Calculated properties

| formula | space group | case | functional | remark | result |
|---|---|---|---|---|---|
| all-amorphous HfO2-on-In3GaZn2O8 stack | - | model's 4 O atoms bonded to two In and one Zn in the amorphous In3GaZn2O8 in a stack | PBEsol on HSE06 geometries | atoms' shifts narrowly missed their lab check; one small model of the interface | ⟨ΔEB⟩ of O 1s (initial state, zero at the mean line inside the amorphous In3GaZn2O8) -0.33 eV; lowest initial-state shift ΔEB of the O 1s level relative to its mean in the interior of the amorphous In3GaZn2O8 -0.49 eV; highest initial-state O 1s binding energy shift with respect to the average inside the a-In3GaZn2O8 0.03 eV |
| Ni2Si (dinickel silicide) | Pnma, #62 | V_Si | r2SCAN | not checked against measurements; a lower path may exist | activation volume for migration along the a axis 6.8 Å³; Vineyard attempt frequency along a 8.9 THz; absolute value of the saddle-point imaginary phonon frequency for diffusion along a 5.8 THz |
| gaseous IrI2 | - | name: iridium diiodide | ωB97X-D3(BJ) | - | zero-point energy 0.032 eV |
| wurtzite Al0.67Sc0.33N with La on 16.7% of the cation sites | - | (0001) film at -1% biaxial strain, one quasi-random Al24Sc16La8N48 cell | PBEsol | the same calculation in r2SCAN+rVV10 missed its lab check | ion-clamped dielectric constant perpendicular to c 6.42; ε∞,∥ 6.57 |
| Zn-doped puckered SnSe monolayer, Zn on the Sn sublattice, free-standing | - | - | HSE06 | one charge is never the lowest in HSE06 (negative U); such values missed their lab check | transition level ε(-1/-2) measured from the VBM 1.59 eV; transition level ε(-1/-2) measured down from the CBM 0.01 eV; ε(-1/-2) − E_vac -3.18 eV |
| 0.25 ML O(hcp)/Ru(0001)-(2×2) | - | O atom (bonded to Mo, and to Ru of the surface) of intact adsorbed MoOCl4, surface coverage 0.99 nm⁻² | r2SCAN+rVV10 | at best metastable, as a reacted form is lower | length of the O–Mo bond 1.74 Å; adsorbate–substrate bond distance d(O–Ru) 2.13 Å; height h above the top non-H atom of the adsorbate-free slab 0.9 Å |
| gaseous Rh(NH2)⁻ | - | doublet, anion of: amidorhodium | ωB97X-D3(BJ) | - | net atomic charge of rhodium in the Hirshfeld scheme -0.56 e; Hirshfeld charge of the amido ligand -0.44 e; Hirshfeld spin population on the Rh atom 0.98; Hirshfeld spin density on the amido ligand 0.02 |
| OH-terminated amorphous SiO2 (4.1 OH nm⁻²) | - | reaction O-H* + Hf(OtBu)4 → O-Hf(OtBu)3* + tBuOH (Hf(OtBu)4 = tetrakis(tert-butoxo)hafnium) at a full inhibitor layer of acetic acid (bound by AcOH + OH* → C2H3O2* + H2O; 3.4 per nm²), lateral cell area: 1.45 nm² | HSE06-D3(BJ)//r2SCAN+rVV10 | not checked against measurements; one patch of a glass that a learned potential made; the slab has a lower form | ΔE, separated reactants → adsorbed products -0.21 eV |
| gaseous AlMe2(StBu) | - | name: (tert-butanethiolato)dimethylaluminium | B2GP-PLYP-D3(BJ)//ωB97X-D3(BJ) | not checked against measurements | vertical IE 8.75 eV; adiabatic ionization energy (AIE) 8.23 eV; adiabatic electron affinity (EA_a) 0.13 eV; VDE of the anion 1.11 eV |
| molybdenite (molybdenum(IV) sulfide) | P63/mmc, #194 | Se_S | r2SCAN+rVV10 | - | Bader charge on Se for defect charge state q = 0 -0.44 e |
| a free-standing (111) film of 8 cation layers cut from polar orthorhombic (Pca21) HfO2 | - | polar axis c, with 1 × (F⁻ added on the positive face and O replaced by F on the negative face) per 45 Å² cell | r2SCAN+rVV10 | not checked against measurements | effective coordination number (ECN) in cation layer 7, counting from the positively polarised face 6.8; effective coordination number (ECN) in cation layer 8, counting from the positively polarised face 5.9 |
| BPSG (Si28B6P4O75 model, Si:B:P = 14:3:2) | - | one Cl2 molecule, at one cell's bottleneck, in a ring of 7 Si, 3 B, 1 P and 11 O atoms, centred 1.73 Å from the nearest atom of the undisturbed glass, closest contact Cl to B 2.62 Å, at the transition state | r2SCAN+rVV10 | the glass is a bond-switching model; bonds of the glass change | maximum guest harmonic frequency in the frozen-host approximation 580 cm-1; 2nd highest harmonic frequency of the guest (host atoms fixed) 180 cm-1; 3rd highest harmonic frequency of the guest (host atoms fixed) 180 cm-1; 4th highest harmonic frequency of the guest (host atoms fixed) 150 cm-1; 5th highest harmonic frequency of the guest (host atoms fixed) 110 cm-1 |
| gas-phase reaction P(NEtMe)3 → PH(NEtMe)2 + MeN=CHMe | - | - | PBE0-D3(BJ) | not checked against measurements | one-step enthalpic barrier at 298 K 253.1 kJ mol⁻¹; one-step activation entropy at 298 K and 1 bar 1 J/(mol K) |
| gas-phase dissociation InH3(OMe2) → InH3 + Me2O | - | - | CCSD(T)//ωB97X-D3(BJ) | not checked against measurements | ΔE_diss(0 K) 0.62 eV |
| ion-pair production in the gas phase (e + BH(OH2) → B(OH2)⁺ + H⁻ + e) | - | - | ωB97M-V//ωB97X-D3(BJ) | not checked against measurements; a structure keeps a stray imaginary mode; the neutral has a lower form | 0 K thermochemical threshold energy 8.99 eV |
| CHCC* dissociation into CH* and C2* on W(110) | - | - | rev-vdW-DF2 | - | breaking C–C bond length in the transition state 1.90 Å; imaginary frequency of the transition state (magnitude, rigid slab) 427 cm-1; q_Bader(ads) at the TS -2.14 e; ZPE(TS) − ZPE(reactant state) -0.05 eV |